Within HSE06@PBE, GaIn2BP4 (space group Pm) is found to have a calculated band gap of 0.82 eV.
LiSi$_{2}$ (space group No. 164) was studied in DFT-PBE, where its density of states within about 0.2 eV of the Fermi level equals 0.393 states/eV per atom, its mean Fermi velocity equals 5.536 10⁵ m/s, its Drude plasma energy (mean over directions) equals 4.739 eV, its Drude plasma energy (in the basal plane) equals 4.769 eV, its Drude plasma energy (along c) equals 4.678 eV and its resistivity times mean free path, ρλ (mean over directions) equals 15.28 10⁻¹⁶ Ω m².